With RPBE on r2SCAN geometries, we obtain for the recoil ejection of HfBr2 from the surface of amorphous HfO2 with 6.7 OH per nm², then with OH replaced by Br at 6.7 per nm² (HfBr2 pushed outward along the surface normal as a whole, 2 Hf-O and 1 Hf-Br bonds to the substrate, Hf 2.07 Å under the highest atom, 1.19 nm² surface cell, 0 K) (remark: not checked against measurements; a learned potential made the glass) a frozen-geometry removal energy E_rem of neutral HfBr2 of 10.11 eV.